Computed values

Within DFT (PBEsol), AlBP2 in R3m, No. 160 is found to have a c13 of 52.91 GPa, a c33 of 282.9 GPa, a c44 of 60.54 GPa, an isotropic Poisson ratio (VRH) of 0.228, a Vickers hardness (empirical model) of 10.84 GPa and a longitudinal sound speed in the polycrystalline material of 8.827 km/s.

ZrVC2 in P4/mmm, No. 123 was studied in r2SCAN meta-GGA, where its c13 equals 115.0 GPa, its c33 equals 540.9 GPa, its c44 equals 173.1 GPa, its free-carrier plasma energy averaged over all directions equals 4.686 eV, its Drude plasma frequency for light polarized in the basal plane equals 4.106 eV and its c-axis Drude plasma frequency equals 5.670 eV.